Computed values

| formula | symmetry | system | functional | theoretical direct gap Eg,dir [eV] | expt. |
|---|---|---|---|---|---|
| β-MgCl2 | P-3m1 | +1% biaxial strain in the (0001) plane | DFT (PBEsol) | 5.250 | unstrained MgCl2 (R-3m): band gap 9.2 eV |
| Hf3TiO8 | P-4m2 | - | HSEsol | 3.784 | - |